| Compound | Symmetry | Method | Atomic volume [Å³ per atom] |
|---|---|---|---|
| BaCaO2 | P63/mmc | HSE06 hybrid DFT | 16.9 |